Calculated properties

| compound | space group | system | functional | remark | electron effective mass m* [m0] |
|---|---|---|---|---|---|
| tetragonal Tl2TaSBr5 | I4mm | - | GGA-PBEsol | - | 0.90 |
| Sr3PbTe4 | P4/mmm | - | r2SCAN+rVV10 | - | 0.18 |
| Cd4TeSe3 | P-43m | - | GGA-PBEsol | - | 0.04 |
| monoclinic Mg2Cd2SeTe3 | Pm | - | vdW-DF3-opt2 | - | 0.13 |
| orthorhombic Y3Sc2InN6 | Pmm2 | - | EV93 | doubtful | 0.27 |
| Ga3Al2PAs4 | Cm | - | GGA-PBEsol | - | 0.08 |
| monoclinic BiSb3Te6 | Pm | two-dimensional crystal, 2 layers | r2SCAN+D3(BJ) | - | 0.10 |
| orthorhombic CsNaPtAs2 | Cmcm | - | r²SCAN | - | 0.97 |
| hexagonal MgWN2 | P6_3/mmc | - | GGA-PBEsol | doubtful | 0.46 |
| monoclinic Mg2VI6 | C2/m | two-dimensional crystal, 2 layers | r2SCAN+D3(BJ) | - | 1.59 |
| orthorhombic Cs5KS6 | Amm2 | - | r²SCAN | - | 0.58 |
| cubic LuAlO3 | Pm-3m | - | HSE | - | 0.44 |